Computed values

titanium vanadium silicide (Ti₂VSi₃) in Amm2, (010) face, thickness t = 9.3 Å | HISS (remark: doubtful: it includes the strain energy of another functional's geometry) | γ_surf: 2.38 J/m^2
Ru4Rh in P-3m1 | r2SCAN | cell parameter a: 2.704 Å | unit-cell edge length c: 21.38 Å | calculated density: 12.44 g/cm³ | mean nearest-neighbour distance: 2.633 Å | shortest interatomic distance: 2.616 Å
zirconium(II) iodide (ZrI₂), substitutional Cl impurity at the I site (site 1 of 2) in a sheet, 1 of 24 replaced | r2SCAN | ΔE_sub: -0.95 eV
MgY2F8 in C2/m, (010) surface, 10.5 Å film | HSE06 | conduction band minimum below the vacuum level: 1.63 eV
ordered In₀.₅Al₀.₅P₀.₅Sb₀.₅(010) in Cc, thickness t = 8.5 Å | r2SCAN | ionization potential (IP): 5.26 eV
calcium palladium copper germanide (Ca₂PdCu₄Ge₃) in P4̄m2, neutral vacancy on the Ge sublattice (5-fold site), calculated in a cell of 30 atoms | mBEEF | electronic density of states near the Fermi level (within about 0.4 eV): 0.400 states/eV per atom
MoHf₄C₃N₂ in R3̄m, substitutional B impurity at the N site, 1 of 6 replaced | MS-PBEl | electronic density of states near the Fermi level (within about 0.4 eV): 0.248 states/eV per atom
hafnium tantalum carbide (HfTa₃C₃) in R3m | PBEsol | electronic density of states near the Fermi level (within about 0.4 eV): 0.413 states/eV per atom
niobium oxide (Nb₄O₅) in P4₂/nmc, substitutional Zr impurity at the Nb site, 1 of 16 replaced | PBEsol | electronic density of states near the Fermi level (within about 0.4 eV): 0.349 states/eV per atom
gold cobalt sulfide (AuCoS₂) in P6₃/mmc, (112̄0) face, thickness t = 6.6 Å | HSEsol | conduction band minimum below the vacuum level: 4.99 eV
RaAg2SiS4 in I222 | r2SCAN | optical transition energy (median): 6.411 eV
GeSeTe in Pmm2 | rVV10 | compression modulus: 30 GPa
Zn₂Cd₄S₅Te in Cm, neutral Te on the Cd site (site 3 of 4), relative to the pure elements, supercell of 24 atoms | r2SCAN | ΔE_f: 3.35 eV
strontium copper silicide (SrCu₃Si₂) in P6₃/mmc | r2SCAN | formation energy per atom: -0.24 eV/atom
La₂Ir₃PdAl₄ intermetallic in P4̄m2, substitutional Pt impurity at the Pd site, 1 of 4 replaced | optB88-vdW (remark: doubtful: it includes the strain energy of another functional's geometry) | ΔE_sub: -0.54 eV
zirconium chromium boride (ZrCrB) in P4/nmm | PBEsol | electronic density of states near the Fermi level (within about 0.2 eV): 0.618 states/eV per atom | Voigt–Reuss–Hill shear modulus: 96.41 GPa | Young's modulus (Voigt–Reuss–Hill average): 249.3 GPa | c11: 285.3 GPa | c12: 228.9 GPa | c13: 111.9 GPa
ordered AlAs₀.₅Sb₀.₅ in R3̄m, substitutional Bi impurity at the Sb site, 1 of 13 replaced | PET-MAD-S 1.6 (machine-learned potential) | ΔE_sub: 0.34 eV
ruthenium palladium arsenide (RuPdAs) in F4̄3m | PBEsol | c44: 62.34 GPa | isotropic Poisson ratio (VRH): 0.329 | polycrystalline P-wave velocity: 5.513 km s⁻¹ | polycrystalline shear wave velocity: 2.783 km s⁻¹ | Debye temperature from elastic wave velocities: 372.2 K
Sc2GaF9 in P-3m1 | r2SCAN (remark: doubtful: two programs disagree under PBEsol) | atomic volume: 15.4 A^3/atom
iron zirconium arsenide (FeZrAs₂) in P4/nmm, neutral As on the Fe site, relative to the pure elements, supercell of 32 atoms | vdW-DF-cx (remark: doubtful: it includes the strain energy of another functional's geometry) | ΔE_f: 2.70 eV
Ti2TaNbC3 in R3m, (11-20) surface, 6.2 Å film | HSE06 (remark: doubtful: it includes the strain energy of another functional's geometry) | γ_surf: 3.40 J/m^2
D022 titanium trialuminide | HISS | electronic density of states near the Fermi level (within about 0.4 eV): 0.319 states/eV per atom
CoPd3Se6 in R-3 | HSE06 | atomic volume: 19.7 A^3/atom
Rh2In3 in P-3m1, (0001) surface, 5.5 Å film | r2SCAN+SOC | electronic density of states near the Fermi level (within about 0.2 eV): 0.455 states/eV per atom
In₂Sn₅ intermetallic in Immm, (010) face, thickness t = 11.2 Å | HSE12 (remark: doubtful) | electronic density of states near the Fermi level (within about 0.2 eV): 0.375 states/eV per atom
Mg2CdZnTe4 in I-42m | B3PW91 | calculated largest spacing between adjacent energy levels near the Fermi level: 2.672 eV | calculated ε(lowest unoccupied) − ε(highest occupied): 2.672 eV
barium rhodium bismuth oxide (BaRhBiO₆) in P312, (112̄0) face, thickness t = 10.8 Å | PBEsol+DMFT | maximum PM-phase persistent d-shell moment: 0.715 μ_B | maximum instantaneous local moment of a d shell: 1.548 μ_B
molybdenum nickel arsenide (MoNiAs) in P6̄2m, substitutional Ge impurity at the As site (3-fold site), 1 of 9 replaced | r2SCAN+SOC | electronic density of states near the Fermi level (within about 0.4 eV): 0.664 states/eV per atom
ordered MgSe₀.₅Te₀.₅(110) in I4̄2d, thickness t = 8.8 Å | r2SCAN+D4 | ionization potential (IP): 6.17 eV
zinc-blende gallium(III) antimonide in F4̄3m, substitutional W impurity at the Ga site, 1 of 16 replaced | SevenNet-0 (machine-learned potential) | ΔE_sub: 3.04 eV
tungsten diarsenide (WAs₂) in Cmc2₁, (010) face, thickness t = 17.6 Å | rev-vdW-DF2 | electronic density of states near the Fermi level (within about 0.2 eV): 0.366 states/eV per atom
Ga₂ZnS₂TeSe in P1 | PBEsol | average distance d_avg from Se to the 3 nearest atoms: 2.446 Å